First-principles data

| Formula | Case | Method | Remark | Result |
|---|---|---|---|---|
| vitreous Si4O5N2 | reaction Si-O + NH3 → Si-NH2 + H-O of one molecule with one Si-O bond, for one representative 1.61 Å Si–O bond, attacked Si coordinated by 3 O and 1 N, leaving O by 2 Si, Si–O–Si angle 149° | r2SCAN+rVV10 | barely checked against measurements; a learned potential made the glass; probably about 0.2 eV too low, to judge by coupled cluster on molecules | transition-state energy relative to the gas-phase molecule and pristine glass 2.68 eV; E_act with respect to the molecule's most favorable state next to the bond 2.44 eV |
| amorphous SiO2 with 1.4 free OH per nm² | etch step (*O)3SiF + HF(g) + H2O(g) → (*O)2SiF2 + *OH + H2O(g) (HF breaking the Si-O back bond, with H2O as the proton's relay), at the Si that starts bonded to F at 1.58, O at 1.62, O at 1.64 and O at 1.66 Å, whose 1.66 Å bond breaks, 1.45 nm² cell | rev-vdW-DF2//r2SCAN+rVV10 | r2SCAN+rVV10 missed its lab check on barriers; one patch of a glass that a learned potential made; one site of one small amorphous model; the surface is metastable, as it has a lower form | relative TS energy (separated reactants = 0) -0.67 eV; Ea,rev (from adsorbed products) 1.45 eV |
| bare Mo(110) | reaction MoCl5 → MoCl5* (between the inhibitors) at a full inhibitor layer of pivalic acid (bound by tBuCOOH → C5H9O* + O* + ½ H2; 2.6 per nm²), 1.54 nm² cell | rev-vdW-DF2//r2SCAN+rVV10 | not checked against measurements; the top may be a constrained point on the way into the layer | ETS − E(separated reactants) -0.35 eV |
| non-crystalline HfO2 with 6.7 surface OH groups per square nanometer | reaction O-[C4H12NSi]* + Hf(NEtMe)4 → O-Hf(NEtMe)3* + [C4H12NSi]NEtMe (Hf(NEtMe)4 = tetrakis(ethylmethylamido)hafnium) at a full inhibitor layer of bis(dimethylamino)dimethylsilane (bound by SiMe2(NMe2)2 + H* → SiC4H12N* + C2H7N; 1.7 per nm²), less one molecule per cell,, 1.19 nm² supercell | rev-vdW-DF2//r2SCAN+rVV10 | not checked against measurements; from a constrained structure, not a true saddle; one patch of a glass that a learned potential made | ETS − E(separated reactants) 0.08 eV |
| hydrogenated amorphous silicon carbonitride (a-SiCN:H, 39 at.% H, Si36N22C28H54 cell) | reaction Si-CH3 + H2S → Si-SH + CH4 of one molecule with one Si-CH3 bond, 3-bond average, typical sites | r2SCAN+rVV10 | barely checked against measurements; the glass is a bond-switching model; probably about 0.2 eV too low, to judge by coupled cluster on molecules | transition-state energy relative to the gas-phase molecule and pristine glass 2.02 eV; E_act with respect to the molecule's most favorable state next to the bond 2.35 eV |
| FSG (SiOF) with 7 at.% F (modeled as Si36F8O68) | reaction Si-O + H2 → Si-H + H-O of one molecule with one Si-O bond, single typical site: bond length 1.62 Å, Si under attack with 4 O neighbors, departing O with 2 Si neighbors and a bond angle of 142° | rev-vdW-DF2 on r2SCAN+rVV10 geometries | barely checked against measurements; the glass is a bond-switching model; probably about 0.2 eV too low, to judge by coupled cluster on molecules | transition-state energy relative to the gas-phase molecule and pristine glass 2.56 eV; E_act with respect to the molecule's most favorable state next to the bond 2.71 eV |
| bare Ru(0001) surface | reaction [C4H9S]* + Ru(cymene)(chd) → [C4H9S]Ru(cymene)* + chd (Ru(cymene)(chd) = (1,3-cyclohexadiene)(p-cymene)ruthenium) at a full inhibitor layer of butanethiol (bound by BuSH → C4H9S* + ½ H2; 5.7 per nm²), less one molecule per cell,, 1.57 nm² supercell | r2SCAN+rVV10 | not checked against measurements; from a constrained structure, not a true saddle; its electronic state is in doubt | ETS − E(separated reactants) 4.17 eV; ΔE‡ (from the adsorbed state) 4.96 eV |
| organosilica glass (SiCOH) with Si:CH3 = 3:2 (model composition Si27C18O45H54) | reaction Si-CH3 + HCl → Si-Cl + CH4 of one molecule with one Si-CH3 bond, single typical site: bond length 1.85 Å, Si under attack with 3 O and 1 C neighbors, departing C with 3 H and 1 Si neighbors and angles to the bond of 108°, 112° and 113° | r2SCAN+rVV10 | barely checked against measurements; the glass is a bond-switching model; probably about 0.2 eV too low, to judge by coupled cluster on molecules | transition-state energy relative to the gas-phase molecule and pristine glass 1.60 eV; E_act with respect to the molecule's most favorable state next to the bond 2.00 eV |
| amorphous Si3N4, surface groups: 4.3 NH2/nm² + 4.3 NH/nm² | reaction Ru(tmm)(CO)3 → Ru(tmm)(CO)2* + CO (Ru(tmm)(CO)3 = tricarbonyl(trimethylenemethane)ruthenium) at a full inhibitor layer of methanesulfonic acid (bound by MeSO3H + NH2* → CH3SO3* + NH3; 3.4 per nm²), 1.16 nm² supercell | rev-vdW-DF2//r2SCAN+rVV10 | not checked against measurements; from a constrained structure, not a true saddle; its edge-sharing tetrahedra may be unusually reactive; one patch of a glass that a learned potential made; the slab has a lower form | ETS − E(separated reactants) 3.52 eV; ΔE‡ (from the adsorbed state) 4.06 eV; ΔETS, inhibited minus uninhibited surface, each at its best site 2.53 eV |
| non-crystalline Al2O3 with 7.2 surface OH groups per square nanometer | reaction OH* + triazole → C2H2N3* + H2O (triazole = 1,2,4-triazole), 1.11 nm² supercell | r2SCAN+rVV10 | this method missed its lab check on barriers; a lower path may exist; one patch of a glass that a learned potential made; other bonds change too; the slab has a lower form | ETS − E(separated reactants) -0.54 eV |
| non-crystalline Ta2O5 with 4.7 surface OH groups per square nanometer | reaction [C4H9O3P]H* + HfCl4 → [C4H9O3P]HfCl3* + HCl at a full inhibitor layer of butylphosphonic acid (bound by BuPO3H2 + OH* → PC4H10O3* + H2O; 4.7 per nm²), 1.27 nm² supercell | rev-vdW-DF2//r2SCAN+rVV10 | not checked against measurements; one patch of a glass that a learned potential made; the slab has a lower form | ETS − E(separated reactants) 0.69 eV; ΔE‡ (from the adsorbed state) 1.12 eV; ΔE, separated reactants → separated products 0.14 eV |
| bare W(110) surface | reaction Mo(NMe2)4 → C8H23MoN4* + H* (by C-H scission; Mo(NMe2)4 = tetrakis(dimethylamido)molybdenum) at a full inhibitor layer of acetic acid (bound by AcOH → C2H3O2* + ½ H2; 7.4 per nm²), less one molecule per cell,, 1.48 nm² supercell | r2SCAN+rVV10 | not checked against measurements; an unconfirmed saddle; the inhibitors move aside, over an unknown barrier | ETS − E(separated reactants) 1.74 eV; ΔE‡ (from the adsorbed state) 2.21 eV; ΔETS, inhibited minus uninhibited surface, each at its best site 6.13 eV |
| vitreous Hf2Si2O5N2 | reaction Hf-O + HF → Hf-F + H-O of one molecule with one Hf-O bond, single site selected for low ETS, d(Hf–O) = 2.04 Å, attacked Hf bonded to 2 N + 3 O, leaving O to 3 Hf, ∠Hf–O–Hf = 100° and 143° from this bond | rev-vdW-DF2 on r2SCAN+rVV10 geometries | barely checked against measurements; a learned potential made the glass; probably about 0.2 eV too low, to judge by coupled cluster on molecules; the search is unsure in glasses with a metal; the attacked bond doesn't fully break | transition-state energy relative to the gas-phase molecule and pristine glass -0.64 eV; E_act with respect to the molecule's most favorable state next to the bond 0.15 eV |
| non-crystalline TiO2 with 4.1 surface OH groups per square nanometer | reaction [C2H5O]* + Ru(EtCp)2 → EtCp* + [C2H5O]Ru(EtCp) (Ru(EtCp)2 = bis(ethylcyclopentadienyl)ruthenium) at a full inhibitor layer of ethanol (bound by EtOH + OH* → C2H5O* + H2O; 4.1 per nm²), less one molecule per cell,, 1.46 nm² supercell | r2SCAN+rVV10 | not checked against measurements; from a constrained structure, not a true saddle; one patch of a glass that a learned potential made; the constraint may raise the top; the products lie above the transition state | ETS − E(separated reactants) 1.84 eV |
| clean C54-TiSi2(001) surface | reaction [C2H3O2]* + Hf(NMe2)4 → NMe2* + [C2H3O2]Hf(NMe2)3* (Hf(NMe2)4 = tetrakis(dimethylamido)hafnium) at a full inhibitor layer of acetic acid (bound by AcOH → C2H3O2* + H*; 3.2 per nm²), 1.57 nm² supercell | rev-vdW-DF2//r2SCAN+rVV10 | not checked against measurements; from a constrained structure, not a true saddle; the slab has a lower form | ETS − E(separated reactants) -0.15 eV; ΔE‡ (from the adsorbed state) 0.75 eV |
| clean TiN(100) | reaction MoCl5 → MoCl4* + Cl* at a full inhibitor layer of thiophene (bound by thiophene → C4H3S* + ½ H2; 3.9 per nm²), less one molecule per cell,, 1.78 nm² supercell | r2SCAN+rVV10 | not checked against measurements; its electronic state is in doubt | ETS − E(separated reactants) -3.72 eV; ΔETS, inhibited minus uninhibited surface, each at its best site 1.91 eV; ΔE, separated reactants → adsorbed products -4.42 eV |
| organosilicate glass (SiCOH) with 25% of the bridging O atoms replaced by CH2 (Si32C16O48H32 supercell) | reaction Si-C + H2 → Si-H + H-C of one molecule with one Si-C bond, single typical site: bond length 1.86 Å, Si under attack with 2 O and 2 C neighbors, departing C with 2 H and 2 Si neighbors and angles to the bond of 107°, 110° and 115° | r2SCAN on r2SCAN+rVV10 geometries | barely checked against measurements; the glass is a bond-switching model; other bonds change too; probably about 0.2 eV too low, to judge by coupled cluster on molecules | transition-state energy relative to the gas-phase molecule and pristine glass 3.01 eV; E_act with respect to the molecule's most favorable state next to the bond 2.97 eV |
| bare Cu(111) | reaction Hf(NEtMe)4 → C12H31HfN4* + H* (by C-H scission; Hf(NEtMe)4 = tetrakis(ethylmethylamido)hafnium) at a full inhibitor layer of acetic acid (bound by AcOH → C2H3O2* + ½ H2; 6.7 per nm²), 1.48 nm² cell | r2SCAN+rVV10 | not checked against measurements; the inhibitors move aside, over an unknown barrier | ETS − E(separated reactants) 1.79 eV; ΔE‡ (from the adsorbed state) 2.39 eV; ΔETS, inhibited minus uninhibited surface, each at its best site 3.12 eV |
| Cu2O(100) with 5.6 bridging OH/nm² (model of native copper oxide) | reaction Ru(EtCp)2 → C14H17Ru* + H* (by C-H scission, and then H2O leaves to the gas; Ru(EtCp)2 = bis(ethylcyclopentadienyl)ruthenium) at a full inhibitor layer of ethanol (bound by EtOH + OH* → C2H5O* + H2O; 5.6 per nm²), less one molecule per cell,, 1.43 nm² supercell | rev-vdW-DF2//r2SCAN+rVV10 | not checked against measurements; from a constrained structure, not a true saddle; the highest top is that of the by-product's leaving | ETS − E(separated reactants) 1.34 eV; ΔE‡ (from the adsorbed state) 1.91 eV; energy of an earlier top, at which the bonds change (relative to the separated reactants) 1.08 eV |
| amorphous WO3 with 4.1 OH per nm² (a model of tungsten's native oxide) | reaction Ru(tmm)(CO)3 → Ru(tmm)(CO)2* + CO (Ru(tmm)(CO)3 = tricarbonyl(trimethylenemethane)ruthenium) at a full inhibitor layer of (dimethylamino)trimethylsilane (bound by SiMe3(NMe2) + H* → SiC3H9* + C2H7N; 2.7 per nm²), less one molecule per cell,, 1.46 nm² cell | rev-vdW-DF2//r2SCAN+rVV10 | not checked against measurements; an unconfirmed saddle; one patch of a glass that a learned potential made | ETS − E(separated reactants) 1.09 eV; ΔE‡ (from the adsorbed state) 1.73 eV; ΔETS, inhibited minus uninhibited surface, each at its best site 0.03 eV |
| wurtzite CoO(0001) with 5.7 bridging OH per nm² (a model of cobalt's native oxide) | reaction [C6H5N]H* + Hf(NMe2)4 → [C6H5N]Hf(NMe2)3* + HNMe2 (Hf(NMe2)4 = tetrakis(dimethylamido)hafnium) at a full inhibitor layer of aniline (bound by aniline + OH* → C6H6N* + H2O; 3.6 per nm²), 1.40 nm² cell | HSE06-D3(BJ)//r2SCAN+rVV10 | not checked against measurements | ETS − E(separated reactants) 2.02 eV; ΔE‡ (from the adsorbed state) 2.89 eV; ΔE, separated reactants → adsorbed products 1.91 eV; ΔE, separated reactants → separated products 1.50 eV |